First-principles data

## gaseous WOS2⁻, doublet, anion of: oxodisulfidotungsten
ωB97X-D3(BJ) results
W–O interatomic distance: 1.721 Å
tungsten–sulfur distance (centre to ligand): 2.179 Å
∠O–W–S: 118 deg
S–W–S angle: 123 deg

## O at the Σ3 (111)[1-10] symmetric tilt grain boundary in fcc Al, one solute atom per 0.83 nm²
RPBE results
remark: only its sign in r2SCAN was checked against measurements
Rice-Wang ΔW_sep per solute, most favorable free-surface site on either side of the fracture (< 0 embrittling): -0.84 eV

## InGaZnO₄:Sn (R3m) at a doping concentration of 4.9×10²⁰ cm⁻³ (4% of Ga replaced), host crystal with unmixed Ga and Zn layers at its undoped r2SCAN lattice constants, regularly spaced neutral dopants, without spin-orbit effects
r²SCAN results
remark: not checked against measurements
height of the Fermi level above the conduction band bottom for rigid-band doping of the pure crystal to the same free-electron density: 0.788 eV
Fermi-level density of states N(EF) for the same number of electrons in rigid host bands: 1.1e+21 per eV per cm³

## transition state for diffusion of C into the stepped Ir(211) surface, 1.4 × 10¹⁴ C atoms/cm², between the preferred subsurface site in the top 2.15 Å and the preferred site 2.15–4.3 Å deep
rev-vdW-DF2 results
C vibrational frequency (lower of two transverse modes, frozen lattice): 803 cm-1
wavenumber ν̃ of the higher of two localised C modes across the path in a static lattice: 894 cm-1

## SiO2 (P3121), α-quartz structure, in tension along [10-1-1], other stresses relaxed
r²SCAN results
remark: the indices depend on the axes' setting, which may be turned 180° about c from the usual one; past the peak, where the crystal may have given way
true stress σ at a tensile strain of 5%: 4.64 GPa

## gas-phase dissociative electron attachment e⁻ + Bi(NMe2)3 → Bi(NMe2)2⁻ + NMe2
B2GP-PLYP-D3(BJ)//ωB97X-D3(BJ) results
remark: not checked against measurements
thermodynamic energy threshold E_thr at 0 K: 0.73 eV

## polar orthorhombic (Pca21) Hf0.5Zr0.5O2 with Be on 9.38% of the cation sites and compensating vacancies on 4.69% of the O sites, stress-free, one quasi-random Zr15Hf14Be3O61 cell
HSE results
remark: not checked against measurements
a lattice parameter: 5.236 Å
b lattice parameter: 5.016 Å
lattice parameter c: 5.083 Å

## O vacancy with added Cl near the interface of orthorhombic Hf0.5Zr0.5O2(100) on amorphous SiO2, within orthorhombic-phase Hf₀.₅Zr₀.₅O₂ at a distance of 0.7 Å from interface 1
HSE results
remark: one site in one model
net spin polarization N↑ − N↓ in charge state -1: 0.00 Bohr magnetons
shortest bond distance from the Cl atom, to a neighbouring Zr, charge state -1: 2.448 Å
atomic charge of Cl in the intrinsic atomic orbital basis, charge state -1: -0.18 e